DFT-HSE06 gives GdPd₂Si₂ [I4/mmm, tetragonal] a density of electronic states g(E) within roughly 0.2 eV on either side of the Fermi level of 0.355 states/eV per atom, a spin polarization near E_F of -5.77 % and a maximum spin magnetic moment on a single atom of 7.098 μB.
AM05 gives Zr6WPd [I4/mmm] a computed E_gap of 0.00 eV.
PBE0 predicts that ordered Zr₀.₇₅Ti₀.₂₅S₂ [Cmmm, orthorhombic] has a computed E_gap of 1.69 eV.
DFT-HSE06 predicts that Co₂Ga₂Hf₂IrRh [P-4m2, tetragonal] has a density of electronic states g(E) within roughly 0.2 eV on either side of the Fermi level of 0.209 states/eV per atom, a spin polarization near E_F of 94.88 % and a maximum spin magnetic moment on a single atom of 1.551 μB.
GFN1-xTB (tight binding) predicts that Mo₃S₄Se₂ [Cm, monoclinic] (external pressure of 4 GPa) has a harmonic average of the effective mass of holes over crystal directions of 0.888 mₑ.
WC gives SSc₂Se₂ [Immm, orthorhombic] a formation energy from the elements of -1.89 eV/atom.
PBEsol+SOC gives Al₂MnV [P4/mmm, tetragonal] ((001) biaxial strain, ε = +1.5%) a computed E_gap of 0.00 eV.
DFT-r2SCAN predicts that Al₁₀MoNb₂Pt₂W [Fmm2, orthorhombic] (external pressure of 10 GPa) has an atomic volume of 14.4 Å^3/atom.
PET-OMAD-S (machine-learned potential) predicts that Al₄InP₄Sb [R3m, rhombohedral] ((0001) in-plane biaxial strain of +3%, no out-of-plane cell relaxation) has an E(ε) − E(0) of 20.47 meV atom⁻¹ and an average in-plane stress (σ_xx + σ_yy)/2 (tensile > 0) of 4.441 GPa.
DFT-PBEsol predicts that Cr₅Te₄ [I4/m, tetragonal] has a magnetic moment per atom of 0.01 μB/atom.
DFT-r2SCAN gives Fe14CoCd [Cmmm] (+1.2% biaxial strain in the (001) plane) a d_max from Fe to its first coordination shell of 3.115 Å and a perpendicular strain ε_⊥ along the (001) normal of -0.927 %.
DFT-r2SCAN gives Cu₂F₄O₂Ru [C2/m, monoclinic] a formation energy from the elements of -1.40 eV/atom.
vdW-DF3-opt1 gives CuPt [Pm-3m, cubic] (remark: doubtful: it includes the strain energy of another functional's geometry) a formation energy from the elements of -0.09 eV/atom.
DFT-HSE06 gives CoGeMn₂ [P4/mmm, tetragonal] ((001) biaxial strain, ε = +1.5%) (remark: doubtful: it relaxed to a cell whose proportions differ from the given one's by over 8%) a computed E_gap of 0.00 eV.
TPSS gives PtW₃ [Pm-3n, cubic] (using the Nb₃Pt cell parameters) a density of electronic states g(E) within roughly 0.2 eV on either side of the Fermi level of 1.041 states/eV per atom.
DFT-PBEsol predicts that Mn₆S₄SeTe [Cm, monoclinic] (+1.5% strain applied along the [001] axis) (remark: not the ground state) has a magnetic moment per atom of 2.32 μB/atom.
DFT-r2SCAN gives GePb₂SSn₂Te₄ [Imm2, orthorhombic] ((001) biaxial strain, ε = +1%) a harmonic average of the effective mass of holes over crystal directions of 0.107 mₑ, an E(ε) − E(0) of 1.935 meV atom⁻¹ and an average in-plane stress (σ_xx + σ_yy)/2 (tensile > 0) of 1.037 GPa.
DFT-r2SCAN gives WRu2Co [R-3m] a magnetic moment per atom of 0.70 μB/atom.
DFT-PBEsol predicts that La₂MgO₆Si [R-3, rhombohedral] has a harmonic average of the effective mass of holes over crystal directions of 1.757 mₑ.
DFT-PBEsol gives Mn3Al5 [Cmmm] (-0.75% biaxial strain in the (001) plane) an atomic volume of 13.3 Å^3/atom.
DFT-PBEsol predicts that CoMoNi₂Si₄W [C2, monoclinic] (external pressure of 4 GPa) has a computed E_gap of 0.00 eV.
DFT-PBEsol predicts that Al₂As₄Ca₂Sr [C2/m, monoclinic] has an atomic volume of 24.1 Å^3/atom.
SCAN+rVV10 predicts that CuNpOP [P4/nmm, tetragonal] has a computed E_gap of 0.00 eV.
HSE06+D3 predicts that C₁₆H₂₈CuN₂O₂ [C2/c, monoclinic] ((100) biaxial strain, ε = -1.5%) has a maximum spin magnetic moment on a single atom of 0.692 μB.